Computed values

r2SCAN predicts that an isolated Zn solute atom in tantalum molybdenum carbide (Ta$_{2}$Mo$_{2}$C$_{3}$) (C2/m) has a solution enthalpy ΔH$_{sol}$ of zinc of 1.79 eV, an enthalpy of solution of Zn at saturation of 1.86 eV and a volume change per Zn solute atom of -1.4 Å³.

r2SCAN gives a dilute Zn solute in Zr3GaC2 (P63/mmc) a solution enthalpy ΔH$_{sol}$ of zinc of 0.18 eV, an enthalpy of solution of Zn at saturation of 0.43 eV and a volume change per Zn solute atom of 0.3 Å³.

r2SCAN predicts that an isolated Zn solute atom in Co-Ir compound Co$_{8}$Ir (I4/mmm) has a solution enthalpy ΔH$_{sol}$ of zinc of -0.04 eV, an enthalpy of solution of Zn at saturation of 0.44 eV and a volume change per Zn solute atom of -2.6 Å³.

r2SCAN predicts that an isolated Zn solute atom in titanium niobium carbide (TiNb$_{5}$C$_{6}$) (C2/m) has a solution enthalpy ΔH$_{sol}$ of zinc of 2.59 eV, an enthalpy of solution of Zn at saturation of 2.59 eV and a volume change per Zn solute atom of 1.2 Å³.